Computed values

Within r2SCAN+U, K4GeV7O20 (Pc) is found to have an enthalpy of formation of -2.38 eV per atom.